First-principles data

- ZrNi12 [C2/m], Cu substituting for Ni (12-fold site), 1 in 24: r2SCAN mean density of states in a window of roughly ±0.4 eV centred on EF 1.174 states/eV per atom, electron spin polarization in an energy window around EF -62.12 %, net magnetic moment of the simulation cell (spin only) 11.07 μB, maximum local spin moment 0.605 μB
- MoPt7 [I4/mmm], neutral Pt-on-Mo antisite, 40-atom cell: LDA (VWN) mean density of states in a window of roughly ±0.4 eV centred on EF 1.117 states/eV per atom